Simulation summary

## Cl atom transfer from adsorbed Al(CH<sub>3</sub>)Cl<sub>2</sub> to the Al-terminated NiAl(100) surface, leaving Al(CH<sub>3</sub>)Cl*
rev-vdW-DF2 results
r(Al···Cl) of the scissile bond in the transition structure: 3.27 Å
absolute value of the transition-state imaginary frequency, frozen slab: 84 cm^-1
q<sub>Bader</sub>(ads) at the TS: -1.48 e
zero-point vibrational energy correction to the forward reaction barrier: -0.02 eV